Computed values

[r2SCAN] interstitial F at the (112)[1-10] symmetric tilt grain boundary in θ-CuAl2, most stable interstitial site, one solute atom per 0.83 nm² (remark: not checked against measurements): energy of the segregated solute minus that of the solute at an interstitial site in bulk CuAl2 = -0.37 eV